AgW(PO4)2 (space group C2/m) by r²SCAN+U shifted to the HSE06 gap -> theoretical onset–gap separation (E_onset − E_gap) 0.18 eV, E_onset (direct absorption, α = 10/μm) 3.44 eV, optical absorption coefficient for vertical transitions at a wavelength of 589 nm 2.1 per μm, η_max of an ideal 0.5 μm thick solar cell (direct transitions only) 19.3 %
AgPtF5 (space group C2/c) by r²SCAN shifted to the HSE06 gap -> theoretical onset–gap separation (E_onset − E_gap) 0.01 eV, E_onset (direct absorption, α = 10/μm) 1.46 eV, optical absorption coefficient for vertical transitions at a wavelength of 589 nm 9.1 per μm, η_max of an ideal 0.5 μm thick solar cell (direct transitions only) 33.1 %
Li3ErSc2Se6 (space group C2/m) by r²SCAN shifted to the HSE06 gap (remark: 4f levels left out) -> theoretical onset–gap separation (E_onset − E_gap) 0.88 eV, E_onset (direct absorption, α = 10/μm) 3.15 eV, optical absorption coefficient for vertical transitions at a wavelength of 589 nm 0.00 per μm, η_max of an ideal 0.5 μm thick solar cell (direct transitions only) 3.0 %
YAgTe2 (space group R-3m) by r²SCAN+rVV10 shifted to the HSE06 gap -> theoretical onset–gap separation (E_onset − E_gap) 1.01 eV, E_onset (direct absorption, α = 10/μm) 2.81 eV, optical absorption coefficient for vertical transitions at a wavelength of 589 nm 0.024 per μm, η_max of an ideal 0.5 μm thick solar cell (direct transitions only) 5.3 %